Computed values

Ta2NbC2Si (I4mm)
functional: HSE06 hybrid DFT
density of electronic states g(E) within roughly 0.2 eV on either side of the Fermi level: 0.152 states/eV per atom
G_VRH: 127.4 GPa
isotropic Young's modulus in the Voigt–Reuss–Hill (VRH) scheme: 320.2 GPa
C11: 455.3 GPa
C12: 185.0 GPa
C13: 89.59 GPa

Ca5OSe4 (I-4m2)
functional: MACE-MPA-0+D3(BJ) (machine-learned potential)
lowest Γ-point phonon frequency excluding acoustic modes (imaginary reported as negative): 19.69 1/cm

MgZnHfO4 (Imma)
functional: r2SCAN meta-GGA
enthalpy of formation: -2.89 eV per atom

MgPt2Ni (C2/m)
functional: MACE-MPA-0 (machine-learned potential)
atomic volume: 14.4 Å³ per atom

ZrNbC2 (R-3m)
functional: r2SCAN meta-GGA
enthalpy of formation: -0.91 eV per atom

Pt5Al (P4/mmm)
functional: DFT-LDA
calculated E_gap: 0.00 eV

Sc4Zr (I4/m)
functional: r2SCAN meta-GGA
enthalpy of formation: 0.04 eV per atom

CdIn4P4Se (R3m), constrained to the CdGa4P4Se lattice
functional: r2SCAN meta-GGA
avg. NN distance r_NN: 2.393 angstrom
mean distance between the indium site and the 4 closest atoms: 2.403 angstrom

Tl2PbBr2I2 (C2/m)
functional: DFT (PBEsol)
enthalpy of formation: -0.85 eV per atom

NaVTe3 (C2221)
functional: HSE06 hybrid DFT
remark: doubtful: it relaxed to a cell whose proportions differ from the given one's by over 8%; without LO-TO splitting
highest optical phonon frequency at Γ: 311 1/cm

NiCu3Ag2 (P-3m1)
functional: HSE06 hybrid DFT
density of electronic states g(E) within roughly 0.2 eV on either side of the Fermi level: 0.328 states/eV per atom

Mg4RhAu (P4/mmm)
functional: SevenNet-l3i5 (machine-learned potential)
remark: doubtful: it relaxed to a cell whose proportions differ from the given one's by over 8%
incompressibility: 73 GPa

Ge2As2Te5 (P-3m1)
functional: vdW-DF2
lowest Γ-point phonon frequency excluding acoustic modes (imaginary reported as negative): -95.78 1/cm

Sr6ZrO8 (Fm-3m)
functional: rigid-ion Morse (force field)
G_VRH: 40.35 GPa
isotropic Young's modulus in the Voigt–Reuss–Hill (VRH) scheme: 101.7 GPa
C11: 139.9 GPa
C12: 36.23 GPa
C44: 34.10 GPa
Hill-averaged Poisson ratio: 0.261

KIBr2 (P63/mmc)
functional: DFT (PBEsol)
static dielectric constant κ: 5.9

AgSbSe (C2/m)
functional: r2SCAN meta-GGA
enthalpy of formation: -0.08 eV per atom